First-principles data

Ir2RhS8 in P-1; rSCAN; DOS near EF (about ±0.4 eV) 0.323 states/eV per atom
K2ZrPoO6 in P4/mmm, tetragonal, P4/mmm configuration, 33% heteroatomic pairs; PBEsol; DOS near EF (about ±0.4 eV) 0.482 states/eV per atom; energy relative to the Fm-3m ordering 64.82 meV atom⁻¹
Nb3Si5C8 in P3m1, at 4 GPa; HSE06; DOS near EF (about ±0.4 eV) 0.250 states/eV per atom
HfWO4 in I41md, tetragonal; PBEsol; DOS near EF (about ±0.4 eV) 0.386 states/eV per atom
AgCu2PTe4 in P1, triclinic; r2SCAN; DOS near EF (about ±0.4 eV) 0.435 states/eV per atom; energy relative to the I-42m ordering 59.93 meV atom⁻¹
Pd8Sn2Bi in C2/m, monoclinic, +1.6% axial strain in the [100] direction; r2SCAN; DOS near EF (about ±0.4 eV) 0.421 states/eV per atom; strain energy 0.873 meV atom⁻¹; tension-positive uniaxial stress 1.087 GPa
CoAg7 in I4/mmm, tetragonal; PBEsol; DOS near EF (about ±0.4 eV) 0.655 states/eV per atom; Hill shear modulus 40.39 GPa; VRH Young's modulus 109.3 GPa; highest spin magnetic moment among all atomic sites 1.742 Bohr magnetons; isotropic Poisson ratio (VRH) 0.354; vL (polycrystal) 4.110 km/s
ZrMo2SnSe8 in P2/m, monoclinic, 4 GPa; r2SCAN+rVV10; DOS near EF (about ±0.4 eV) 0.360 states/eV per atom
Mn2Ni2PdCu in I4mm, tetragonal; PBEsol; DOS near EF (about ±0.4 eV) 0.606 states/eV per atom; spin polarisation near the Fermi level -1.67 %; highest spin magnetic moment among all atomic sites 3.580 Bohr magnetons; energy relative to the I4/mmm ordering with 67% unlike pairs 3.246 meV atom⁻¹
Sn3Se4 in Pbam, orthorhombic; PBEsol; DOS near EF (about ±0.4 eV) 0.160 states/eV per atom
BaCaRh2O8 in C2, monoclinic; BLYP; DOS near EF (about ±0.4 eV) 0.596 states/eV per atom; spin polarisation near the Fermi level 28.91 %; highest spin magnetic moment among all atomic sites 0.487 Bohr magnetons
PdNi7Ge4 in P-3m1, trigonal; HSE06; DOS near EF (about ±0.4 eV) 0.371 states/eV per atom
monoclinic Nb12O29; r2SCAN+SOC; DOS near EF (about ±0.4 eV) 0.178 states/eV per atom
PbVO3 in P4/mmm, tetragonal; r2SCAN+rVV10; DOS near EF (about ±0.4 eV) 0.404 states/eV per atom
NbMoAs4 in P2/m, monoclinic, under +2.25% shear between [010] and [001]; HSE06; DOS near EF (about ±0.4 eV) 0.236 states/eV per atom; strain energy 3.311 meV atom⁻¹; stress in shear 2.772 GPa
LiAu2F4 in Fd-3m, cubic; r2SCAN; DOS near EF (about ±0.4 eV) 1.369 states/eV per atom
Co5Al6 in Immm, -0.8% uniaxial strain along [100]; LDA; DOS near EF (about ±0.4 eV) 0.477 states/eV per atom
IrMn in P4/mmm, tetragonal, under +2.4% shear between [110] and [001]; PBEsol; DOS near EF (about ±0.4 eV) 0.986 states/eV per atom; highest spin magnetic moment among all atomic sites 2.017 Bohr magnetons; strain energy 5.293 meV atom⁻¹; stress in shear 5.632 GPa
Ba3Sr3Ir3Al2Ga in Cm, monoclinic, +0.8% axial strain in the [010] direction; HSE06; DOS near EF (about ±0.4 eV) 0.659 states/eV per atom; strain energy 0.294 meV atom⁻¹; tension-positive uniaxial stress 0.346 GPa
Ag9Al5Cd in R3, rhombohedral; PBEsol; DOS near EF (about ±0.4 eV) 0.307 states/eV per atom
Cr3S4 in R-3; PBEsol (remark: doubtful: the average over energy may be far from the value at the Fermi level itself, and can even change the other way); DOS near EF (about ±0.4 eV) 0.627 states/eV per atom
Pt5Al7 in Amm2, orthorhombic; LDA; DOS near EF (about ±0.4 eV) 0.339 states/eV per atom
Hf4Fe3Pt in Pmmm, orthorhombic, AFM, alternating (100) planes; PBEsol; DOS near EF (about ±0.4 eV) 0.759 states/eV per atom; highest spin magnetic moment among all atomic sites 0.809 Bohr magnetons; energy relative to the ferromagnetically initialized state 11.71 meV per Fe atom
Pd3Sn7 in Im-3m, cubic; MS2; DOS near EF (about ±0.4 eV) 0.516 states/eV per atom